DFT results

RbCuTiTe2Se in P21/m, no. 11
functional: r²SCAN+rVV10
mean Bader atomic volume of rubidium: 27.6 Å³
mean Bader atomic volume of copper: 14.5 Å³
mean Bader atomic volume of titanium: 10.6 Å³
mean Bader atomic volume of tellurium: 39.6 Å³
mean Bader atomic volume of selenium: 30.3 Å³

Cs3Hg2CdCl9 in P-3m1, no. 164
functional: r²SCAN+rVV10
mean Bader atomic volume of cesium: 37.5 Å³
mean Bader atomic volume of mercury: 18.9 Å³
mean Bader atomic volume of cadmium: 15.4 Å³
mean Bader atomic volume of chlorine: 30.1 Å³

Y6Al7 in R-3m, no. 166
functional: r2SCAN meta-GGA
mean Bader atomic volume of yttrium: 20.5 Å³
mean Bader atomic volume of aluminum: 24.2 Å³

iron oxyfluoride in Pmn21, no. 31
functional: r²SCAN+U
mean Bader atomic volume of iron: 7.7 Å³
mean Bader atomic volume of oxygen: 12.9 Å³
mean Bader atomic volume of fluorine: 12.6 Å³

LaIn3Se6 in P21/m
functional: r²SCAN+rVV10
mean Bader atomic volume of lanthanum: 21.1 Å³
mean Bader atomic volume of indium: 17.4 Å³
mean Bader atomic volume of selenium: 30.4 Å³

Sc3Co2In in P4/mmm
functional: r2SCAN meta-GGA
mean Bader atomic volume of scandium: 11.6 Å³
mean Bader atomic volume of cobalt: 22.0 Å³
mean Bader atomic volume of indium: 29.0 Å³

SrUHfS6 in P-31c
functional: r²SCAN+rVV10
mean Bader atomic volume of strontium: 19.7 Å³
mean Bader atomic volume of uranium: 17.3 Å³
mean Bader atomic volume of hafnium: 12.2 Å³
mean Bader atomic volume of sulfur: 31.1 Å³

Ti13Ni2 in P-1, no. 2
functional: r2SCAN meta-GGA
mean Bader atomic volume of titanium: 15.4 Å³
mean Bader atomic volume of nickel: 21.5 Å³